{"formula": "Mg2SSe", "sg": "I-42d, tetragonal", "case": "-1% biaxial strain in the (001) plane", "xc": "DFT (r2SCAN)", "minimum optical phonon frequency ω_min at the Γ point (imaginary modes negative) [cm-1]": 95.02, "average κL at 300 K [W/m-K]": 14.17, "lattice contribution to the thermal conductivity normal to the c axis at 300 K [W/m-K]": 14.04, "c-axis component of the lattice thermal conductivity tensor at 300 K [W/m-K]": 14.44, "directionally averaged lattice thermal conductivity at 300 K without isotope scattering [W/m-K]": 14.92}
{"formula": "Hf3ZrSe8", "sg": "P-3m1, trigonal", "case": "at 4 GPa", "xc": "r2SCAN+rVV10", "minimum optical phonon frequency ω_min at the Γ point (imaginary modes negative) [cm-1]": 23.20}
{"formula": "Ag4Ge2S2Te3Se", "sg": "P1, triclinic", "xc": "PET-OMat-S (machine-learned potential)", "minimum optical phonon frequency ω_min at the Γ point (imaginary modes negative) [cm-1]": 23.17}
{"formula": "As4Se3", "sg": "R-3m", "xc": "r2SCAN+D3(BJ)", "minimum optical phonon frequency ω_min at the Γ point (imaginary modes negative) [cm-1]": 25.17}